PBEsol on HSE06 geometries predicts that an O vacancy (charge +2; 4.2 Å into the amorphous ZrO2 from the interface; nearest its centre are O at 1.6 Å, O at 1.8 Å and Zr at 2.0 Å) in a stack of bilayer of a-ZrO2 on top of a-Al2O3 (remark: atoms' shifts narrowly missed their lab check; one small model of the interface; includes a wider rearrangement of the stack; atoms move off their sites) has an O 1s ΔBE due to the defect (initial state, single atom, r = 2.8 Å from the defect centre) of 0.20 eV, a Zr 3d ΔBE due to the defect (initial state, single atom, r = 3.1 Å from the defect centre) of 0.11 eV, an O 1s ΔBE due to the defect (initial state, single atom, r = 3.1 Å from the defect centre) of 0.23 eV, an O 1s ΔBE due to the defect (initial state, single atom, r = 3.2 Å from the defect centre) of 0.12 eV, an O 1s ΔBE due to the defect (initial state, single atom, r = 3.3 Å from the defect centre) of -0.09 eV and an O 1s ΔBE due to the defect (initial state, single atom, r = 3.6 Å from the defect centre) of -0.01 eV.